{"formula": "Bi2Br3Cl3", "sg": "P312", "xc": "r2SCAN+rVV10", "magnetic moment [μB per atom]": 0.00}
{"formula": "orthorhombic K2Se2Te", "sg": "Immm", "xc": "r2SCAN+rVV10", "D_calc [g/cm^3]": 3.97, "crystal binding energy relative to isolated atoms [eV/atom]": 2.91}
{"formula": "triclinic AsRbSe2", "sg": "P-1", "xc": "r2SCAN+rVV10", "calculated smallest direct gap [eV]": 1.96}
{"formula": "cubic CsN2Nb", "sg": "Fd-3m", "xc": "r²SCAN", "D_calc [g/cm^3]": 4.79, "formation energy with respect to competing phases [meV/atom]": 9, "crystal binding energy relative to isolated atoms [eV/atom]": 5.17}